DFT results

* clean α-Al2O3(0001) surface, ordered monolayer of the amine C8H19N (R-NH2 → RNH2*, R = octyl), packing density 3.41 molecules/nm², 2 per supercell: rev-vdW-DF2 (remark: this kind of calculation missed its lab check) monolayer thickness (from the uncoated surface's top atom to the molecules', not counting H) 8.1 Å
* clean monoclinic HfO2(-111), ordered monolayer of the thiol C12H10S (R-SH → RS* + H*, R = biphenyl-4-yl, H* on a surface anion), packing density 4.58 molecules/nm², 2 per supercell: rev-vdW-DF2 (remark: this kind of calculation missed its lab check; protons moved, so the layer isn't quite the equation's product) monolayer thickness (from the uncoated surface's top atom to the molecules', not counting H) 9.7 Å
* clean tungsten (110) surface, ordered monolayer of the carboxylic acid C3H6O2 (R-COOH → RCOO* + ½ H2, R = ethyl), packing density 4.72 molecules/nm², 1 per supercell: rev-vdW-DF2 (remark: this kind of calculation missed its lab check) monolayer thickness (from the uncoated surface's top atom to the molecules', not counting H) 4.3 Å
* clean ruthenium (0001) surface, ordered monolayer of the thiol C11H22S (R-SH → RS* + ½ H2, R = undec-10-enyl), packing density 4.54 molecules/nm², 2 per supercell: rev-vdW-DF2 (remark: this kind of calculation missed its lab check) monolayer thickness (from the uncoated surface's top atom to the molecules', not counting H) 12.9 Å